DFT results

DFT-PBE predicts that trigonal Al1 Ga1 N1 P1 in P3m1 has a V/N of 16.1 Å^3/atom.